Computed values

Sr₂Au₄AgSn₃ [P4̄m2], neutral strontium on the tin site (5-fold site), 30-atom supercell, elemental reference states by HSE06 (remark: doubtful: it includes the strain energy of another functional's geometry) => defect formation energy 0.70 eV
Hf₅Ti₂C₇ [P1̄], neutral titanium on the hafnium site (site 1 of 3), 42-atom supercell, elemental reference states by PBEsol => defect formation energy 0.37 eV
ordered In₀.₆Ga₀.₄P [Imm2], neutral gallium on the phosphorus site (site 1 of 3), 30-atom supercell, elemental reference states by vdW-DF2 (remark: doubtful: it includes the strain energy of another functional's geometry) => defect formation energy 2.23 eV
ZrCuSn [P31m], neutral tin-site vacancy (6-fold site), 27-atom supercell, elemental reference states by r2SCAN => defect formation energy 2.21 eV
Ga6P4AsSb [Pm], neutral Sb-on-Ga antisite (site 4 of 6), 24-atom cell, from the pure elements by HSE06 (remark: doubtful: it includes the strain energy of another functional's geometry) => defect formation energy 2.83 eV
K4Cu2AsSb [Amm2], neutral K interstitial, 32-atom cell, from the pure elements by HSE06 (remark: doubtful: it includes the strain energy of another functional's geometry) => defect formation energy 2.27 eV
Fe₈Pt₃Ni [Pmmm], neutral iron-site vacancy (site 4 of 5), 48-atom supercell, elemental reference states by SevenNet-l3i5 (machine-learned potential) => defect formation energy -0.09 eV
Nb2VSi2 [P4/mbm], neutral C interstitial, 30-atom cell, from the pure elements by r2SCAN => defect formation energy 0.05 eV
Hf₄InN₃ [P6₃/mmc], neutral hydrogen interstitial, 48-atom supercell, elemental reference states by r2SCAN => defect formation energy 0.20 eV
Ca₃Mg₂Al [Cmmm], neutral aluminum-site vacancy, 36-atom supercell, elemental reference states by PBEsol (remark: doubtful) => defect formation energy 0.78 eV
TiSn3S5Se3 [P1], neutral Se vacancy (site 2 of 3), 24-atom cell, from the pure elements by HSE06+D3(BJ) (remark: doubtful: it includes the strain energy of another functional's geometry) => defect formation energy 1.84 eV
Ta6Nb5 [C2/m], neutral Ta vacancy (site 3 of 3), 33-atom cell, Ta-rich by vdW-DF3-opt2 (remark: doubtful: it includes the strain energy of another functional's geometry) => defect formation energy 3.14 eV
Ba₂PtCuSb₂ [P6̄m2], neutral carbon interstitial, 24-atom supercell, elemental reference states by r2SCAN => defect formation energy 3.25 eV
ordered Ta₀.₅Nb₂.₅Ir [P4̄m2], neutral iridium on the tantalum site, 32-atom supercell, elemental reference states by PET-MAD-S 1.6 (machine-learned potential) => defect formation energy -0.48 eV
Ti2TaFe [P4/mmm], neutral Ti-on-Ta antisite, 32-atom cell, from the pure elements by r2SCAN+rVV10 => defect formation energy -0.06 eV
Al₂S₃ [I4₁md], neutral sulfur-site vacancy (2-fold site), 40-atom supercell, S-rich conditions by PET-OMat-S (machine-learned potential) => defect formation energy 3.11 eV